r2SCAN predicts that Zn on Al's site in AlSb (space group F-43m) (charge -1) has a diagonal element of the isotropic on-site force-constant matrix of Zn of 5.7 eV/Å².

PBEsol on rescaled r²SCAN geometries gives an isolated [110] wire in vacuum, 1.65 nm in diameter, of tetragonal Si2W (space group I4/mmm) (72 atoms per unit cell, composition W24Si48) (remark: functionals differ widely on its moments; its moments gain little, and may vanish with more k-points) a Fermi-level DOS per atom of 0.518 states/(eV atom).

HISS gives a Si dangling bond (backed by two Si and one O) with added Br near the interface of HfO2/SiO2 on Si(001) (0.6 Å beneath the top (001) surface of Si in contact with SiO2, interface 1) (remark: one site in one model; the site was built around H, so may be tight; a lower structure may be missing; not checked against measurements) an E(products) − E(reactants) for passivation by atom exchange with molecular Br2, with εF at silicon midgap of -2.00 eV and a passivation energy with HBr, releasing 1/2 H2 (negative if exothermic, Fermi level at Si midgap) of -1.44 eV.

CCSD(T)//PBE0-D3(BJ) gives the gas-phase reaction SnCl2(NMe3) → SnCl2 + NMe3 (remark: not checked against measurements) a bond dissociation enthalpy (BDE) at 298 K of 114.8 kJ mol⁻¹.

PBE0-D4//rev-vdW-DF2 predicts that solid Cu(tfac)2 (P-1 molecular crystal with 1 formula unit in the primitive unit cell) (remark: the same calculation in rev-vdW-DF2 missed its lab check on differences between like compounds; melting and decomposition are ignored; this method overstates metal-organics' vapor pressures, on average over tenfold; a very soft mode may overstate the entropy and pressure) has a log₁₀(P_sat/Pa) at 25 °C of -1.5, a log₁₀(P_sat/Pa) at 75 °C of 1.4, a log₁₀(P_sat/Pa) at 125 °C of 3.5, a log₁₀(P_sat/Pa) at 175 °C of 5.1 and a T_sub at a vapor pressure of 1 Torr of 364 K.

ωB97M-V/SMD//B3LYP-D4 gives the aqueous cleavage of the In-O bond of In(OH)2(H2O)-OGa(OH)2(H2O) (a cluster model of an oxide of In, Ga, Zn or Sn, such as IGZO or ITO) by HF2⁻ (3 additional explicit waters, etchant concentration 1 mol/L, via initial coordination of the entering group to the metal) (remark: this method missed its lab check; the metal has fewer neighbors than in many solids, so may react far more easily than its film; the metal may hold too few waters; ωB97M-V's barriers on metals are below measured ones; forms with a further bridge, which can be much lower, were left out) a Gibbs free energy barrier at 25 °C (largest rise from the reactants or any preceding minimum) of 44.0 kJ mol⁻¹ and a decadic logarithm of the Eyring–Polanyi rate per bond in s⁻¹ at 25 °C with etchant at 1 mol dm⁻³ of 5.1.

HSE06 gives Br on C's site in 4H-SiC (space group P63mc) (on the 2b site with 4 Si neighbours at a mean 1.88 Å) a spectral width of the emission at T = 300 K (h⁺ capture, initial q = +2) of 0.45 eV.

PBEsol ΔSCF on r²SCAN+rVV10 geometries gives a C atom (in C11H13Hf; bonded to 3 H and Hf) of the adsorbed product of the step O-H* + HfCp2Me2 → O-Hf(C5H5)2Me* + CH4 on hydroxylated monoclinic HfO2(-111), with 2.3 terminal OH and 2.3 bridging OH per nm² (coverage 0.76 per nm²) (remark: not checked against measurements; the product may have lower forms) a core-level C 1s binding-energy shift (relative to C bonded to 3 H and Hf in gaseous HfCp2Me2) of -0.38 eV.

r²SCAN ΔSCF predicts that the nitrogen–hydrogen complex (N_O–H_i) in monoclinic O2Zr (space group P2_1/c) (charge +2, on the O site with 3 Zr at 2.05 to 2.16 Å, atom: Zr with 6 O at 2.10 to 2.23 Å and 1 N at 2.30 Å, 2.3 Å from the defect) (remark: such values missed their lab check, which had only other elements) has a Zr 3d core-level shift relative to the perfect crystal of 0.29 eV, an initial-state component of the zirconium 3d XPS chemical shift, referenced to the defect-free host of 0.32 eV and a final-state contribution to the Zr 3d core-level shift relative to the perfect crystal of -0.03 eV.

transition-state theory with Eckart tunneling on ωB97M-V//ωB97X-D3(BJ) gives the gas-phase reaction HfCpCl3 + Si(OH)(NH2)3 → Hf(OSi(NH2)3)CpCl2 + HCl (second reactant: a molecular model of a silanol on nitride; surface modeled: silicon nitride) (remark: not checked against measurements; another of the model's groups binds in the highest saddle, which may lie too low; overstated, as the saddle lies below the reactants) a base-10 logarithm of the limiting high-pressure rate constant k∞ in cm³ molecule⁻¹ s⁻¹ at 100 °C of -13.6, a base-10 logarithm of the limiting high-pressure rate constant k∞ in cm³ molecule⁻¹ s⁻¹ at 200 °C of -14.5, a base-10 logarithm of the limiting high-pressure rate constant k∞ in cm³ molecule⁻¹ s⁻¹ at 300 °C of -15.1 and a base-10 logarithm of the limiting high-pressure rate constant k∞ in cm³ molecule⁻¹ s⁻¹ at 400 °C of -15.5.

r²SCAN+rVV10 predicts that wurtzite Ga0.75Sc0.25N with Al on 25% of the cation sites (stress-free, one quasi-random Ga24Sc12Al12N48 cell) (remark: this method missed its lab check) has a high-frequency dielectric constant perpendicular to the c axis of 5.36 and an optical dielectric constant along the c-axis of 5.53.

r²SCAN+rVV10 gives B2H6 on clean NiSi(010) (Pnma setting, b the shortest axis) (coverage 0.89 per nm², reacted: split into B2H5 (on Ni and Si) and H (on Si), 1 B-H bond opened) (remark: not checked against measurements; the thin slab distorts; the surface is metastable, as it has a lower form; other products may be lower) a ΔE_ads, reactive, from the gas phase (exothermic < 0) of -1.33 eV.